Computed values

Calculations on PbZrO<sub>3</sub> in P4mm with GGA-PBE yield an energy of formation of -2.48 eV per atom.
With GGA-PBEsol, we obtain for AgPt<sub>2</sub>YO<sub>4</sub> in I4/mmm a density of states within about 0.2 eV of the Fermi level of 0.734 states/eV per atom.
With LDA, we obtain for Bi2TiAlO6 in P4/mmm, tetragonal a density of states within about 0.2 eV of the Fermi level of 0.330 states/eV per atom.
With LDA+U, we obtain for BaFe<sub>2</sub>P<sub>2</sub>O<sub>8</sub> in P-1 (+2.4% uniaxial deformation along [010], cell otherwise fixed) a net moment of 0.62 μB per atom.